Simulation summary

With DD-PBE0 + transition-state theory with r2SCAN prefactors, we obtain for vacant O site in amorphous In–Zn oxide (In:Zn = 1:2) (simulation cell of 156 atoms, sample ID 3) (remark: a learned potential made the glass; not checked against measurements) an Arrhenius activation energy of the defect diffusivity (q = +2, 100–400 °C) of 1.33 eV and a log₁₀(D₀ / cm² s⁻¹) for charge state +2, 100–400 °C of -1.7.
With LAK on r2SCAN geometries, we obtain for an O atom (bonded to 2 In and 2 Ga; to 1 In and 2 Ga without the defect; 2.63 Å from the defect) at an O vacancy holding one H (charge -1; as H on metal; the missing O was bonded to 1 In and 2 Ga; nearest metals Ga at 1.7 Å, Ga at 1.9 Å, In at 2.0 Å, In at 3.2 Å and Ga at 3.2 Å) in amorphous In-Ga mixed oxide with a molar In-to-Ga ratio of 3:1 (remark: such values missed their lab check; a learned potential made the glass; it may ionize in a larger cell; metals trap two of the electrons, and in HSE06 such forms are almost never as stable as charge +1) a ¹⁷O quadrupole coupling constant (C_Q) of -2.22 MHz.
With transition-state theory on HSE06//r2SCAN+rVV10, we obtain for a single W adatom on diamond(111), with one H on each top C atom (remark: the same calculation in r2SCAN+rVV10 missed its lab check on barriers; a lower site between the capping atoms may have been missed; the prefactor is assumed, and may be tenfold off; only a scale, as the barrier is under 3 kT) a hopping rate per path in the easiest direction at 25 °C of 5.7e+12 s⁻¹, a hopping rate per path in the easiest direction at 100 °C of 7.3e+12 s⁻¹, a hopping rate per path in the easiest direction at 250 °C of 1e+13 s⁻¹ and a hopping rate per path in the easiest direction at 400 °C of 1.4e+13 s⁻¹.
Calculations on an O atom (bonded to 1 In, 1 Ga and 2 Zn; 2.50 Å from the defect) at interstitial H (charge -1; as H on metal; nearest metals Ga at 1.6 Å, In at 2.5 Å, In at 2.5 Å, Zn at 2.6 Å and Ga at 2.6 Å) in amorphous InGaZnO4 of low density (5.53 g/cm³) with HSE06 on r2SCAN geometries (remark: such values missed their lab check; a learned potential made the glass; usually not the lowest form at this charge) yield a ¹⁷O quadrupole coupling constant (C_Q) of 2.27 MHz.
Calculations on a neutral P atom on N's site in bare AlN (11-20) surface (in-plane supercell area of 1.07 nm²) with HSE06-D3(BJ)//r2SCAN+rVV10 (remark: its k-points omit Γ, so the gap may be too wide) yield a computed gap of the thin slab with its surface states (with P in the third atomic layer) of 4.09 eV, a highest occupied level of the slab (with P in the third atomic layer, relative to vacuum) of -5.95 eV, a lowest unoccupied level of the slab (with P in the third atomic layer, relative to vacuum) of -1.86 eV, a computed gap of the thin slab with its surface states (with P in the fourth atomic layer) of 4.17 eV, a highest occupied level of the slab (with P in the fourth atomic layer, relative to vacuum) of -5.99 eV and a lowest unoccupied level of the slab (with P in the fourth atomic layer, relative to vacuum) of -1.82 eV.
Calculations on (cyclopentadienyl)tris(dimethylamido)hafnium adsorbed on a full inhibitor layer of bis(dimethylamino)dimethylsilane (bound by SiMe2(NMe2)2 → SiC4H12N* + C2H6N*; 1.3 per nm²), less one molecule per cell, on bare W(110) (1.48 nm² cell) with r2SCAN+rVV10 (remark: not checked against measurements) yield a non-dissociative adsorption energy (negative if bound) of -2.18 eV.
Calculations on the reaction Mo(PhEt)2 → Mo(PhEt)* + PhEt* (Mo(PhEt)2 = bis(ethylbenzene)molybdenum) at a full inhibitor layer of aniline (bound by aniline → C6H6N* + ½ H2; 4.5 per nm²), less one molecule per cell, on TiN (100), bare (1.78 nm² supercell, gas pressure 10 Pa) with transition-state theory on optB88-vdW//r2SCAN+rVV10 (remark: not checked against measurements; a structure isn't fully relaxed; from a constrained structure, not a true saddle; the final products' energy is unknown; with estimated vibrations) yield a log10 of the net rate per site in s⁻¹ at 150 °C, for this reaction in the absence of competing ones of -52.1, a log10 of the net rate per site in s⁻¹ at 250 °C, for this reaction in the absence of competing ones of -42.5 and a log10 of the net rate per site in s⁻¹ at 350 °C, for this reaction in the absence of competing ones of -35.9.
Calculations on the third transition state in the aqueous cleavage of the Si-O bond of Si(OH)2F-OSi(OH)3 (a cluster model of SiO2) by water (helped by H2SO4) (3 further explicit waters, etchant at 1 mol/L, its parts already together, associative path; at this point: H transfer) with ωB97M-V/SMD//B3LYP-D4 yield a Wiberg index of the scissile Si–O bond to the leaving group of 0.43, an intrinsic atomic orbital (IAO) charge on the Si center of 1.94 e and an intrinsic atomic orbital (IAO) charge of the departing oxygen of -0.92 e.
With ωB97M-V//ωB97X-D3(BJ), we obtain for the gas-phase electron–CrO2F2 collision process yielding the CrOF2⁺ fragment ion, a neutral O atom and 2 free electrons (remark: not checked against measurements; unsure, as CCSD(T) disagrees; the double hybrid and the other functionals disagree) a thermodynamic threshold energy at 0 K of 14.79 eV.
Calculations on the conversion of [TaO(OH)3(H2O)2] to [TaF(OH)4(H2O)] in water with uptake of HF and release of H2O with r2SCAN-D4/SMD//B3LYP-D4 with 12 explicit outer waters (remark: not checked against measurements, and ωB97M-V/SMD's mean absolute error on binding constants is 1.8 log units) yield a log K at 25 °C of 6.0.
With ωB97M-V//ωB97X-D3(BJ), we obtain for cleavage of the TiF–F bond in gas-phase TiF2 (remark: not checked against measurements) a bond cleavage energy at 0 K of 6.39 eV.
Calculations on a free-standing (111) film of 5 cation layers cut from polar orthorhombic (Pca21) HfO2 (polar axis c, with 2 H2O taken up on each face per 45 Å² cell) with one-shot HSE06 on r2SCAN+rVV10 orbitals and geometries (remark: not checked against measurements) yield an energy of the parent bulk crystal relative to the bulk monoclinic (P21/c) phase of 71.9 meV per cation.
Calculations on an O atom (bonded to 4 In; 3.02 Å from the defect) at interstitial H (charge -1; as a hydroxyl; nearest metals In at 2.6 Å, Ga at 2.7 Å, In at 2.8 Å, In at 2.9 Å and In at 2.9 Å) in a-InGaZnO (In:Ga:Zn = 2:2:1) with HSE06 on r2SCAN geometries (remark: such values missed their lab check; a learned potential made the glass; the structure isn't a minimum in HSE06; metals trap two of the electrons, and in HSE06 such forms are almost never as stable as charge +1; includes a lasting rearrangement of the glass) yield a ¹⁷O quadrupole coupling constant (C_Q) of 2.02 MHz.
Calculations on a Zn atom (bonded to 4 O; 3.89 Å from the defect) at an O vacancy holding one H (charge +1; as H on metal; the missing O was bonded to 3 In and 1 Zn; nearest metals Zn at 1.8 Å, In at 2.1 Å, In at 2.3 Å, In at 2.6 Å and In at 3.4 Å) in amorphous In-Zn mixed oxide with a molar In-to-Zn ratio of 2:1 with LAK on r2SCAN geometries (remark: such values missed their lab check; a learned potential made the glass) yield a ⁶⁷Zn NQCC (C_Q) of -17.7 MHz.
Calculations on an isolated pair of neutral Be and Ru atoms (lowest electronic state found, head-on collision, by centre-of-mass energy) with scalar-relativistic r2SCAN (remark: not checked against measurements) yield a r_min(E = 1 eV) of 1.466 angstrom, a r_min(E = 3 eV) of 1.377 angstrom, a r_min(E = 10 eV) of 1.196 angstrom, a r_min(E = 30 eV) of 0.986 angstrom, a r_min(E = 100 eV) of 0.751 angstrom and a r_min(E = 300 eV) of 0.542 angstrom.
With rev-vdW-DF2//r2SCAN+rVV10, we obtain for the reaction O-H* + Hf(MeCp)2Me(OMe) → O-Hf(MeCp)2Me* + MeOH (Hf(MeCp)2Me(OMe) = methoxo(methyl)bis(methylcyclopentadienyl)hafnium) on β-Si3N4(0001) surface terminated with 6.0 OH nm⁻² and 6.0 NH nm⁻² (A = 1.50 nm² per cell) (remark: r2SCAN+rVV10 missed its lab check on barriers; the slab has a lower form) an Ea from the adsorbed state of 0.80 eV and a TS energy relative to separated reactants of -0.18 eV.
With r2SCAN+rVV10, we obtain for the reaction B2H6(g) → BH3* + BH3(g) (dissociative adsorption; one BH3 stays on the C atom) at the two atoms of one dimer (bare Si and bare C) on otherwise H-covered Si(001)-2×1 (2.36 nm² cell) (remark: other bonds change too) a change in zero-point energy from the separated reactants to the separated products of -0.17 eV.
With HSE06 ΔSCF on r2SCAN+rVV10 geometries, we obtain for a C atom (in C3H9O3Si; bonded to 2 H, O and Si) of the adsorbed product of the step O-SiMe3* + O3 → O-SiMe2(CH2-OOOH)* (earlier: SiMe3(NMe2) binds at O-H and loses NMe2 as HNMe2) on hydroxylated α-cristobalite SiO2(101) (single silanols, 4.9 OH/nm²) (0.61 nm⁻² coverage) (remark: not checked against measurements; the product may have lower forms) a C 1s core-level shift relative to C bonded to 3 H and one Si in gas-phase SiMe3(NMe2) of 1.71 eV.
Calculations on gaseous MoCl2⁻ (sextet, anion of: molybdenum dichloride) with ωB97X-D3(BJ) yield a r(Mo-Cl) (center to ligand) of 2.433 angstrom and a Cl-Mo-Cl bond angle of 179 degrees.
With B2GP-PLYP-D3(BJ)//ωB97X-D3(BJ), we obtain for the gas-phase ion-pair formation e⁻ + SnHEt3 → SnHEt2⁻ + C2H5⁺ + e⁻ (remark: not checked against measurements) a thermodynamic threshold energy at 0 K of 9.17 eV.
Calculations on Ga at the Al position in α-Al2O3 in R-3c, #167 (off-centre Ga configuration, q = -2, n_def = 1 × 10^20 cm^-3, phonon–electron scattering omitted) with r2SCAN + T-matrix and Boltzmann transport (remark: this method missed its lab check on dopants that give free carriers; the defect's scattering is probably a little low) yield a mean defect scattering rate of 2 THz phonons of 1.9 ns⁻¹, a mean defect scattering rate of 3 THz phonons of 77 ns⁻¹, a mean defect scattering rate of 4 THz phonons of 100 ns⁻¹, a mean defect scattering rate of 6 THz phonons of 170 ns⁻¹, a mean defect scattering rate of 8 THz phonons of 210 ns⁻¹ and a mean defect scattering rate of 12 THz phonons of 240 ns⁻¹.
With r2SCAN+rVV10, we obtain for a 5-atom Au cluster on the bare, p(2×2)-reconstructed Ge(100) surface with buckled dimers (energetically best arrangement flat on the substrate) (remark: may include a change of the surface itself) a minimum intra-cluster Au-Au bond length of 2.68 angstrom, a minimum distance to surface Ge atoms of 2.41 angstrom, a total Bader charge of the cluster of -1.14 e, a net Hirshfeld spin moment of the cluster of 0.0 Bohr magnetons and an E_adh, frozen free-cluster reference (positive = bound) of 9.05 eV.
With RPBE-D3//r2SCAN+rVV10, we obtain for SiF4/fluorinated β-Ga2O3(010) (F_t 2.9 nm⁻², F_br 8.7 nm⁻²) (molecular adsorbate, areal density 0.73 nm⁻²) (remark: not checked against measurements; the surface is metastable, as it has a lower form) a ΔE_ads (negative means binding) of -0.26 eV.
With r2SCAN+rVV10//rev-vdW-DF2, we obtain for H elimination from cyclo[CH2CHCHCHCHCH]* to give C6H6* and H* on the (111) facet of Ni (remark: not checked against measurements) a ΔE of reaction with adsorbates at infinite separation of -0.61 eV.
With LAK ΔSCF on r2SCAN geometries, we obtain for an O atom (neighbours Ga at 1.87 Å (which has 4 O), Zn at 1.95 Å (4 O), Zn at 2.03 Å (5 O), Zn at 2.20 Å (5 O); 3.74 Å from the defect) at an O vacancy (charge +2; the missing O was bonded to 1 In, 1 Ga and 1 Zn; nearest metals Ga at 1.9 Å, In at 2.1 Å, Zn at 2.3 Å, Zn at 3.2 Å and Zn at 3.3 Å) in a-InGaZnO (In:Ga:Zn = 1:1:4) (remark: not checked against measurements; a learned potential made the glass; includes a lasting rearrangement of the glass; without the cell's charged background, about 0.2 eV higher per unit of positive charge) a core-electron binding energy shift ΔCEBE of O 1s from the O mean in the defect-free film of 0.64 eV.
Calculations on aqueous-phase Si–O bond scission in the SiO2 model cluster Si(OH)3-OSi(OH)3 by H2O with the assistance of F⁻ (microsolvated by 3 extra waters, 1 mol/L etchant, associative route) with r2SCAN-D4/SMD//B3LYP-D4 (remark: this method missed its lab check; in ωB97M-V/SMD it lies below a neighboring minimum, so is no barrier from that side) yield a Gibbs free energy of the first transition state (Si-O bond formation and H transfer) relative to the separated reactants at 25 °C of 37.9 kJ mol⁻¹.
Calculations on the gas-phase reaction WCl5 + C6H5OH → W(OC6H5)Cl4 + HCl (second reactant: a molecular model of a phenolic hydroxyl; surface modeled: an oxidised carbon mask, or a resist) with ωB97M-V//ωB97X-D3(BJ) yield a κ_Eck at 100 °C for the highest-lying TS of 1.3, a κ_Eck at 200 °C for the highest-lying TS of 1.2, a κ_Eck at 300 °C for the highest-lying TS of 1.1 and a κ_Eck at 400 °C for the highest-lying TS of 1.1.
Calculations on Rh(CH2CHCCH2)(ads) → Rh(ads) + CH2CHCCH2(ads) on Rh(211) with optB88-vdW//rev-vdW-DF2 (remark: this method puts whole depositions too far uphill) yield a ΔE of reaction with adsorbates at infinite separation of 0.28 eV.
Calculations on Cd adatom on free-standing graphene with a divacancy with rev-vdW-DF2 on r2SCAN+rVV10 geometries (remark: not checked against measurements; a trap on the path costs more to leave) yield a penetration barrier through the sheet from the landing site of 1.34 eV.
With ωB97M-V//ωB97X-D3(BJ), we obtain for the loss of NH2 from Ru(NH2)2 to give Ru(NH2) in the gas phase (remark: not checked against measurements; a ground state's spin is unsure) a bond cleavage energy at 0 K of 3.09 eV.
Calculations on the gas-phase electron-impact dissociative ionization AlCl(NiPr2) + e⁻ → Cl⁺ + Al(NiPr2) + 2e⁻ with PBE0-D3(BJ)//ωB97X-D3(BJ) (remark: not checked against measurements) yield a thermodynamic threshold energy at 0 K of 16.37 eV.
Calculations on the gas-phase dissociative ionization e⁻ + Mo(EtCp)2H → Mo(EtCp)H + EtCp⁺ + 2 e⁻ with PBE0-D3(BJ)//ωB97X-D3(BJ) (remark: not checked against measurements; a ground state's spin is unsure) yield a thermodynamic threshold energy at 0 K of 12.73 eV.